Compound, Symmetry, Functional, Result
Cd2OS, Cm, r2SCAN meta-GGA, K/μ 4.29; longitudinal sound velocity v_L 3.97 km/s; shear sound velocity 1.67 km/s; average sound speed v_avg 1.89 km/s; Debye temperature 207 K; minimum lattice thermal conductivity 0.55 W m-1 K-1
Ni2TbSi2, I4/mmm, r2SCAN meta-GGA, imaginary part of the interband dielectric function at 3 eV 9.8; imaginary part of the interband dielectric function at 5 eV 7.9
Ti3MgLa2Ca2O12, P1, r2SCAN meta-GGA, E above hull 14 meV/atom; cohesive energy per atom 6.59 eV/atom; volumetric mass density 5.08 g cm⁻³
Y6Ge2AsS3, C2/m, r2SCAN meta-GGA, 400–700 nm absorption cross section per volume of a sphere in water in the small-particle limit 15 μm²/μm³; 700–1350 nm absorption cross section per volume of a sphere in water in the small-particle limit 7.0 μm²/μm³